First-principles data

orthorhombic Ta2C [No. 60] was studied in r2SCAN, where its CIE L* equals 75, its CIE 1976 a* coordinate equals 2, its CIELAB yellow-blue coordinate b* equals 2 and its C* equals 3.
Within r2SCAN, tetragonal YPd14Sb [No. 123] is found to have a CIE L* of 81, a CIE 1976 a* coordinate of 0.00, a CIELAB yellow-blue coordinate b* of 6 and a C* of 6.
tetragonal FePd2Pt [No. 123] was studied in r2SCAN, where its CIE L* equals 86, its CIE 1976 a* coordinate equals 0.00, its CIELAB yellow-blue coordinate b* equals 1 and its C* equals 1.
Within r2SCAN, orthorhombic CrIr5 [No. 65] is found to have a CIE L* of 87, a CIE 1976 a* coordinate of 0.00, a CIELAB yellow-blue coordinate b* of 0.00 and a C* of 0.00.
Within r2SCAN, rhombohedral Sc2Pd3Sn2 [No. 160] is found to have a CIE L* of 73, a CIE 1976 a* coordinate of 6, a CIELAB yellow-blue coordinate b* of 8 and a C* of 10.
Within r2SCAN, triclinic PdAuAl [No. 2] is found to have a CIE L* of 80, a CIE 1976 a* coordinate of 1, a CIELAB yellow-blue coordinate b* of 6 and a C* of 6.
monoclinic YSc2HfAs4 [No. 10] was studied in r2SCAN, where its CIE L* equals 69, its CIE 1976 a* coordinate equals -2, its CIELAB yellow-blue coordinate b* equals -2 and its C* equals 3.
Within r2SCAN, NbVMo2 [Fm-3m] is found to have a CIE L* of 82, a CIE 1976 a* coordinate of -2, a CIELAB yellow-blue coordinate b* of 1 and a C* of 3.
ThSc4Mg3 [P4/mmm] was studied in r2SCAN, where its CIE L* equals 83, its CIE 1976 a* coordinate equals 0.00, its CIELAB yellow-blue coordinate b* equals -2 and its C* equals 2.
Within r2SCAN, YPdPtSi2 [P4/nmm] is found to have a CIE L* of 72, a CIE 1976 a* coordinate of 1, a CIELAB yellow-blue coordinate b* of 8 and a C* of 8.
Within r2SCAN, orthorhombic CuAl [No. 51] is found to have a CIE L* of 87, a CIE 1976 a* coordinate of -1, a CIELAB yellow-blue coordinate b* of -3 and a C* of 3.
tetragonal LaY2Ni2B2N3 [No. 139] was studied in r2SCAN, where its CIE L* equals 60, its CIE 1976 a* coordinate equals -2, its CIELAB yellow-blue coordinate b* equals -2 and its C* equals 3.
Within r2SCAN, orthorhombic Y2IrSb [No. 38] is found to have a CIE L* of 76, a CIE 1976 a* coordinate of -1, a CIELAB yellow-blue coordinate b* of -4 and a C* of 4.
Within r2SCAN, tetragonal Fe2Co [No. 139] is found to have a CIE L* of 77, a CIE 1976 a* coordinate of 1, a CIELAB yellow-blue coordinate b* of 1 and a C* of 2.
Within r2SCAN, tetragonal Sc2MgInC [No. 123] is found to have a CIE L* of 70, a CIE 1976 a* coordinate of 4, a CIELAB yellow-blue coordinate b* of -2 and a C* of 5.
Within r2SCAN+rVV10, CsNiS [C2/m] is found to have a CIE L* of 52, a CIE 1976 a* coordinate of -6, a CIELAB yellow-blue coordinate b* of -7 and a C* of 9.
orthorhombic Ag8Ga2Sn [No. 44] was studied in r2SCAN, where its CIE L* equals 81, its CIE 1976 a* coordinate equals 7, its CIELAB yellow-blue coordinate b* equals -7 and its C* equals 10.
tetragonal NiCu2Al4 [No. 139] was studied in r2SCAN, where its CIE L* equals 83, its CIE 1976 a* coordinate equals -3, its CIELAB yellow-blue coordinate b* equals 0.00 and its C* equals 3.
Within r2SCAN, orthorhombic Ag2AuBi [No. 63] is found to have a CIE L* of 86, a CIE 1976 a* coordinate of -1, a CIELAB yellow-blue coordinate b* of 5 and a C* of 5.
Within r2SCAN, orthorhombic Y2Al3Sn4 [No. 64] is found to have a CIE L* of 85, a CIE 1976 a* coordinate of 0.00, a CIELAB yellow-blue coordinate b* of 0.00 and a C* of 0.00.
hexagonal SmIr3B2 [No. 191] was studied in r2SCAN, where its CIE L* equals 79, its CIE 1976 a* coordinate equals -1, its CIELAB yellow-blue coordinate b* equals 8 and its C* equals 8.
tetragonal CaMg2 [No. 139] was studied in r2SCAN, where its CIE L* equals 91, its CIE 1976 a* coordinate equals 0.00, its CIELAB yellow-blue coordinate b* equals 1 and its C* equals 1.
Within r2SCAN, Hf2Zn [I4/mcm] is found to have a CIE L* of 80, a CIE 1976 a* coordinate of 1, a CIELAB yellow-blue coordinate b* of 1 and a C* of 1.
rhombohedral Ag3Bi3SnSe8 [No. 166] was studied in r2SCAN+rVV10, where its CIE L* equals 79, its CIE 1976 a* coordinate equals -1, its CIELAB yellow-blue coordinate b* equals -5 and its C* equals 5.
hexagonal YRh2Si [No. 194] was studied in r2SCAN, where its CIE L* equals 81, its CIE 1976 a* coordinate equals 0.00, its CIELAB yellow-blue coordinate b* equals 4 and its C* equals 4.
Within r2SCAN, PtCu2Au [Cmmm] is found to have a CIE L* of 84, a CIE 1976 a* coordinate of 0.00, a CIELAB yellow-blue coordinate b* of 6 and a C* of 6.
hexagonal LiNi6Si6 [No. 191] was studied in r2SCAN, where its CIE L* equals 73, its CIE 1976 a* coordinate equals 4, its CIELAB yellow-blue coordinate b* equals 6 and its C* equals 7.
Within r2SCAN, tetragonal MnAu3Zn4 [No. 139] is found to have a CIE L* of 80, a CIE 1976 a* coordinate of 1, a CIELAB yellow-blue coordinate b* of -5 and a C* of 5.
Within r2SCAN, tetragonal Sr2MgPd4Zn3 [No. 115] is found to have a CIE L* of 85, a CIE 1976 a* coordinate of -1, a CIELAB yellow-blue coordinate b* of 12 and a C* of 13.
Within r2SCAN, trigonal Mg6Ag2Zn [No. 164] is found to have a CIE L* of 93, a CIE 1976 a* coordinate of -1, a CIELAB yellow-blue coordinate b* of 1 and a C* of 1.
cubic NdAg2In [No. 225] was studied in r2SCAN, where its CIE L* equals 79, its CIE 1976 a* coordinate equals -2, its CIELAB yellow-blue coordinate b* equals 9 and its C* equals 9.
orthorhombic La2Ru2Cu [No. 71] was studied in r2SCAN, where its CIE L* equals 79, its CIE 1976 a* coordinate equals 0.00, its CIELAB yellow-blue coordinate b* equals -2 and its C* equals 2.